First-principles data

Task: estimate the LAK on r2SCAN geometries result for an O atom (neighbours Ga at 1.80 Å (which has 3 O), Ga at 1.91 Å (5 O), In at 2.28 Å (6 O); 2.0 Å from the defect) at an O vacancy (charge +1; the missing O was bonded to 3 Ga; nearest metals Ga at 1.7 Å, Ga at 1.9 Å, Ga at 2.2 Å, Ga at 3.4 Å and Ga at 3.5 Å) in amorphous oxide of In and Ga in the atomic ratio 1:5 (remark: not checked against measurements; a learned potential made the glass; this form is never the stable one in HSE06).
Answer: contact hyperfine parameter for O-17 -41.6 MHz, ¹⁷O hyperfine tensor eigenvalue closest to zero -28.1 MHz, ¹⁷O hyperfine coupling A_yy (intermediate-magnitude principal value) -28.6 MHz and ¹⁷O hyperfine principal value (largest in magnitude) -68.2 MHz

Q: What does DFT (r2SCAN) give for an O atom (neighbours Zn at 1.97 Å (which has 3 O), Zn at 2.06 Å (4 O), In at 2.13 Å (5 O), In at 2.28 Å (5 O); 5.88 Å from the defect) at an O vacancy (charge +1; the missing O was bonded to 2 In, 1 Ga and 1 Zn; nearest metals Ga at 1.9 Å, Zn at 2.4 Å, In at 2.7 Å, In at 2.8 Å and Zn at 3.4 Å) in a-InGaZnO4 at a low density of 4.75 g/cm³ (remark: not checked against measurements; a learned potential made the glass; this form is never the stable one in HSE06)?
A: The contact hyperfine parameter for O-17 is -54.8 MHz, the ¹⁷O hyperfine tensor eigenvalue closest to zero is -39.8 MHz, the ¹⁷O hyperfine coupling A_yy (intermediate-magnitude principal value) is -39.9 MHz and the ¹⁷O hyperfine principal value (largest in magnitude) is -84.6 MHz.

Q: What does LAK on r2SCAN geometries give for an O atom (neighbours Ga at 1.84 Å (which has 3 O), Ga at 1.94 Å (5 O), Ga at 1.99 Å (6 O); 2.9 Å from the defect) at an O vacancy (charge +1; the missing O was bonded to 3 Ga; nearest metals Ga at 1.6 Å, Ga at 1.9 Å, Ga at 2.3 Å, Ga at 3.0 Å and Ga at 3.7 Å) in amorphous Ga2O3 (remark: not checked against measurements; a learned potential made the glass; this form is never the stable one in HSE06)?
A: The contact hyperfine parameter for O-17 is -45.5 MHz, the ¹⁷O hyperfine tensor eigenvalue closest to zero is -35.0 MHz, the ¹⁷O hyperfine coupling A_yy (intermediate-magnitude principal value) is -35.4 MHz and the ¹⁷O hyperfine principal value (largest in magnitude) is -66.1 MHz.

Q: What does DFT (r2SCAN) give for an O atom (neighbours Ga at 2.01 Å (which has 4 O), In at 2.08 Å (5 O), In at 2.22 Å (6 O), In at 2.31 Å (6 O); 3.12 Å from the defect) at an O vacancy (charge +1; the missing O was bonded to 2 In and 1 Ga; nearest metals Ga at 1.9 Å, In at 2.0 Å, In at 2.7 Å, In at 3.3 Å and In at 3.5 Å) in amorphous In-Ga oxide (In:Ga = 2:1) (remark: not checked against measurements; a learned potential made the glass; it may ionize in a larger cell; this form is never the stable one in HSE06)?
A: The contact hyperfine parameter for O-17 is -43.3 MHz, the ¹⁷O hyperfine tensor eigenvalue closest to zero is -34.1 MHz, the ¹⁷O hyperfine coupling A_yy (intermediate-magnitude principal value) is -34.4 MHz and the ¹⁷O hyperfine principal value (largest in magnitude) is -61.6 MHz.

Task: estimate the DFT (r2SCAN) result for an O atom (neighbours Ga at 1.85 Å (which has 3 O), Ga at 1.85 Å (4 O), Zn at 1.94 Å (3 O); 2.44 Å from the defect) at an O vacancy (charge +1; the missing O was bonded to 3 Ga and 1 Zn; nearest metals Ga at 1.6 Å, Zn at 2.2 Å, Ga at 2.5 Å, Ga at 2.5 Å and Ga at 3.2 Å) in amorphous oxide of Ga and Zn in the atomic ratio 5:1 (remark: not checked against measurements; a learned potential made the glass; this form is never the stable one in HSE06).
Answer: contact hyperfine parameter for O-17 -81.0 MHz, ¹⁷O hyperfine tensor eigenvalue closest to zero -69.0 MHz, ¹⁷O hyperfine coupling A_yy (intermediate-magnitude principal value) -70.0 MHz and ¹⁷O hyperfine principal value (largest in magnitude) -104 MHz

Task: estimate the HSE06 on r2SCAN geometries result for an O atom (neighbours In at 2.12 Å (which has 5 O), In at 2.16 Å (5 O), In at 2.20 Å (4 O), In at 2.30 Å (6 O); 2.41 Å from the defect) at an O vacancy (charge +1; the missing O was bonded to 3 In and 1 Zn; nearest metals In at 1.8 Å, In at 2.2 Å, Zn at 2.2 Å, In at 2.8 Å and In at 3.6 Å) in amorphous oxide of In and Zn in the atomic ratio 2:1 (remark: not checked against measurements; a learned potential made the glass; it may ionize in a larger cell; this form is never the stable one in HSE06).
Answer: contact hyperfine parameter for O-17 -71.6 MHz, ¹⁷O hyperfine tensor eigenvalue closest to zero -62.5 MHz, ¹⁷O hyperfine coupling A_yy (intermediate-magnitude principal value) -62.7 MHz and ¹⁷O hyperfine principal value (largest in magnitude) -89.7 MHz

Task: estimate the LAK on r2SCAN geometries result for an O atom (neighbours Ga at 1.83 Å (which has 4 O), In at 2.20 Å (6 O), In at 2.27 Å (6 O); H at 2.10 Å; 2.1 Å from the defect) at interstitial H (charge 0; as H on metal; nearest metals In at 2.3 Å, Ga at 2.3 Å, In at 2.4 Å, Ga at 2.4 Å and Ga at 2.9 Å) in non-crystalline In–Ga–Zn oxide with [In]:[Ga]:[Zn] = 2:2:1 (remark: a learned potential made the glass; this form is never the stable one in HSE06).
Answer: contact hyperfine parameter for O-17 -68.0 MHz, ¹⁷O hyperfine tensor eigenvalue closest to zero -46.0 MHz, ¹⁷O hyperfine coupling A_yy (intermediate-magnitude principal value) -46.0 MHz and ¹⁷O hyperfine principal value (largest in magnitude) -112 MHz

Task: estimate the DFT (r2SCAN) result for an O atom (neighbours Ga at 1.94 Å (which has 5 O), Ga at 2.00 Å (4 O), Zn at 2.02 Å (5 O), Zn at 2.06 Å (5 O); 2.85 Å from the defect) at an O vacancy (charge +1; the missing O was bonded to 3 Ga; nearest metals Ga at 1.8 Å, Ga at 2.0 Å, Ga at 2.2 Å, Ga at 3.1 Å and Zn at 3.1 Å) in non-crystalline In–Ga–Zn oxide with [In]:[Ga]:[Zn] = 1:4:1 (remark: not checked against measurements; a learned potential made the glass; it may ionize in a larger cell; this form is never the stable one in HSE06).
Answer: contact hyperfine parameter for O-17 -109 MHz, ¹⁷O hyperfine tensor eigenvalue closest to zero -101 MHz, ¹⁷O hyperfine coupling A_yy (intermediate-magnitude principal value) -101 MHz and ¹⁷O hyperfine principal value (largest in magnitude) -125 MHz

Task: estimate the LAK on r2SCAN geometries result for an O atom (neighbours Ga at 1.92 Å (which has 3 O), Ga at 1.97 Å (5 O), Zn at 2.01 Å (4 O), Zn at 2.08 Å (5 O); 3.18 Å from the defect) at an O vacancy (charge +1; the missing O was bonded to 1 Ga and 3 Zn; nearest metals Ga at 1.9 Å, Zn at 2.5 Å, Zn at 2.6 Å, Zn at 2.7 Å and Ga at 3.6 Å) in amorphous oxide of Ga and Zn in the atomic ratio 1:1 (remark: not checked against measurements; a learned potential made the glass; this form is never the stable one in HSE06).
Answer: contact hyperfine parameter for O-17 -63.5 MHz, ¹⁷O hyperfine tensor eigenvalue closest to zero -53.1 MHz, ¹⁷O hyperfine coupling A_yy (intermediate-magnitude principal value) -53.2 MHz and ¹⁷O hyperfine principal value (largest in magnitude) -84.3 MHz

Task: estimate the HSE06 on r2SCAN geometries result for an O atom (neighbours Zn at 1.93 Å (which has 3 O), Zn at 1.93 Å (4 O), Zn at 1.99 Å (4 O), Zn at 2.27 Å (4 O); 2.51 Å from the defect) at interstitial H (charge 0; as H on metal; nearest metals Zn at 1.7 Å, Zn at 1.9 Å, Ga at 2.9 Å, Zn at 3.6 Å and Ga at 3.7 Å) in amorphous oxide of Ga and Zn in the atomic ratio 1:2 (remark: a learned potential made the glass; the structure isn't a minimum in HSE06; this form is never the stable one in HSE06).
Answer: contact hyperfine parameter for O-17 -31.1 MHz, ¹⁷O hyperfine tensor eigenvalue closest to zero -6.3 MHz, ¹⁷O hyperfine coupling A_yy (intermediate-magnitude principal value) -7.1 MHz and ¹⁷O hyperfine principal value (largest in magnitude) -79.8 MHz

Task: estimate the DFT (r2SCAN) result for an O atom (neighbours Ga at 1.89 Å (which has 3 O), Ga at 1.93 Å (4 O), Ga at 2.09 Å (5 O), In at 2.35 Å (6 O); 3.69 Å from the defect) at an O vacancy holding one H (charge 0; as H on metal; the missing O was bonded to 2 Ga; nearest metals Ga at 1.6 Å, Ga at 1.9 Å, Ga at 2.6 Å, In at 3.2 Å and Ga at 3.5 Å) in amorphous In-Ga oxide (In:Ga = 1:2) (remark: not checked against measurements; a learned potential made the glass; it may ionize in a larger cell; this form is never the stable one in HSE06).
Answer: contact hyperfine parameter for O-17 -61.5 MHz, ¹⁷O hyperfine tensor eigenvalue closest to zero -51.1 MHz, ¹⁷O hyperfine coupling A_yy (intermediate-magnitude principal value) -51.3 MHz and ¹⁷O hyperfine principal value (largest in magnitude) -82.2 MHz

Q: What does DFT (r2SCAN) give for an O atom (neighbours Zn at 1.92 Å (which has 4 O), Zn at 2.08 Å (5 O), Zn at 2.14 Å (5 O), In at 2.19 Å (6 O); 2.4 Å from the defect) at interstitial H (charge 0; as H on metal; nearest metals Zn at 1.8 Å, Zn at 1.8 Å, Zn at 1.8 Å, In at 2.9 Å and Zn at 3.3 Å) in non-crystalline In–Ga–Zn oxide with [In]:[Ga]:[Zn] = 5:1:6 (remark: a learned potential made the glass; the structure isn't a minimum in HSE06; this form is never the stable one in HSE06)?
A: The contact hyperfine parameter for O-17 is -22.9 MHz, the ¹⁷O hyperfine tensor eigenvalue closest to zero is -2.3 MHz, the ¹⁷O hyperfine coupling A_yy (intermediate-magnitude principal value) is -2.8 MHz and the ¹⁷O hyperfine principal value (largest in magnitude) is -63.7 MHz.